Simulation summary

crystal	symmetry	method	volume [Å^3/atom]
LaSnTaO₆	P2₁/c, monoclinic	r²SCAN	13.3
Co₁₉NiAl₁₅	I4, tetragonal	r²SCAN	11.4
CrSn₃P₄	P2₁, monoclinic	r²SCAN+rVV10	23.1
Y₄Mn₃Al₅	P6̄m2, hexagonal	r²SCAN	20.2
BaCr₂Te₄	P1̄, triclinic	r²SCAN+rVV10	32.1
ZrAsF	P-3m1	r²SCAN+rVV10	16.9
LuCuO₃	Pbcm, orthorhombic	r²SCAN+U	11.6
In₂TeSe₄	P1̄, triclinic	r²SCAN+rVV10	27.6